Calculated properties

Compound; Symmetry; Theory; Mean atomic volume [A^3/atom]
Al2BiSbO8; Cmmm; r²SCAN+rVV10; 10.6